First-principles data

With phonons at Γ and the response to a field (r2SCAN), we obtain for Cu3Au3Ta2Se8 in R3m, No. 160 a static dielectric constant used in AMSET of 6.0 and an effective polar-mode energy E_po of 14 meV.